Ru(EtCp)(dmpd) adsorbed on Ru(0001) precovered with 7.5 CO per nm², 1.59 nm² cell, dmpd: 2,4-dimethylpentadienyl / rev-vdW-DF2 / minimum adsorbate–surface C–Ru distance 2.22 Å / minimum adsorbate–surface H–Ru distance 1.98 Å / longest Ru–C bond in the adsorbed species 2.33 Å / maximum C–C bond distance in the adsorbate 1.53 Å